Simulation summary

* amorphous InGaZnO₄ bearing OH, reconstructed and then loaded with 5.2 HF per square nanometre, recoil ejection of F from the surface, primary knock-on atom F, 0.69 Å deeper than the outermost atom, 1 F–Zn bond to the slab, directed along the normal toward vacuum, 1.16 nm² cell, 0 K: r²SCAN (remark: a learned potential made the glass) r(F–Zn) of the bond to the substrate prior to the kick 2.03 Å, Bader effective charge of the struck fluorine atom before momentum transfer -0.79 e, mean Bader charge on the bonded Zn neighbors before the kick 1.41 e